Computed values

AlN(0001):NH2(0.75 ML)+NH3(0.25 ML) on top Al atoms, recoil ejection of Al(NH2) from the surface, E_recoil = 13.92 eV applied to Al(NH2) as a whole along the outward surface normal, 3 Al-N surface bonds, Al 2.42 Å below the topmost atom, 1.00 nm² cell, 0 K, single trajectory, desorbing fragment = kicked atoms and any ligands dragged along, minus those lost by r2SCAN molecular dynamics (remark: may be off, as the trajectory didn't conserve energy well) -> fragment rise at 372.81 fs 6.52 Å, fragment rise at 416.59 fs 7.00 Å
elementary step SiH2Cl2* → SiH2Cl* + Cl* on the Ni/Si-terminated NiSi(111) surface precovered by 1.3 iPr-amd nm⁻², 1.54 nm² cell, iPr-amd: N,N'-diisopropylacetamidinate by harmonic transition-state theory on rev-vdW-DF2 (remark: this method missed its lab check on clean surfaces' barriers) -> log10 of the forward rate constant in s⁻¹ at 200 °C 6.3, log10 of the forward rate constant in s⁻¹ at 300 °C 7.3, log10 of the forward rate constant in s⁻¹ at 400 °C 7.9, log10 of the reverse rate coefficient in s⁻¹ per surface site at 300 °C, for unit coverages of the reacting species -2.2, common logarithm of the reaction probability per surface collision from the gas phase at 300 °C, layer blocking not included -4.3
gaseous SbH2(NHtBu), name: (tert-butylamido)dihydridoantimony by binary-encounter-Bethe (BEB) theory on Hartree-Fock orbitals with an ωB97M-V threshold (remark: this method missed its lab check) -> total electron ionization (EI) cross-section maximum 18.3 Å²
rutile SnO2 [P42/mnm], Ag on Sn's site, charge 0, spin 1/2, about C2h symmetry, nucleus: Sn with 6 O at 2.02 to 2.07 Å, 3.74 Å from the atom with the most spin, mean of 2 alike by r2SCAN on HSE06 geometries -> atomic spin population (Voronoi partitioning) 0.001 electrons
yttrium aluminum garnet (Y3Al5O12), Fe substitutional on Y (FeY) by hybrid DFT (HSE06) (remark: a charge may not be stable; the carriers may be the host's own; this method missed its lab check) -> lower limit of the stable charge states -2 e
cubic BAs [F-43m], Mg on B's site, charge -1 by HSE06 (partly with r2SCAN force constants) + T-matrix (remark: not checked against measurements) -> ν_res, lowest resonant scattering frequency of phonons, sharp or broad, from phase shifts 3.3 THz
complex of an O vacancy and 2 substitutional Al (replacing 2 neighboring Hf) close to the amorphous HfO2/amorphous InGaZnO4 interface, 5.7 Å deep in a-HfO2, measured from interface 1 by HISS (remark: one site in one model; a metastable level in HSE06; the defect moves or rebonds away from this site; includes a wider rearrangement of the stack; the same calculation in HSE06 missed its lab check) -> +2/+1 CTL referenced to the VBM of amorphous InGaZnO4 2.84 eV
magnesium monoxide [Fm-3m], H at an interstitial site complexed with a Ti substitutional on Mg (H_i–Ti_Mg), charge +1, C3v symmetry, local vibrational mode: the 2nd highest of 2, 2-fold degenerate by DFT (r2SCAN) -> fraction of the mode's kinetic energy localized on the defect's H atom 0.96